| crystal | case | functional | q$_{Hirshfeld}$(Hf) in the product [e] | net atomic charge on the product's reaction-site Si from Hirshfeld population analysis [e] |
|---|---|---|---|---|
| the gas-phase reaction HfCp2Cl2 + cyclo[OSiH2OSiH2] → Hf(OSiH2OSiH2(cyclo[CHCHCHCHCH]))CpCl2 | second reactant: a molecular model of a siloxane ring of two Si; surface modeled: silica | ωB97X-D3(BJ) | 0.64 | 0.42 |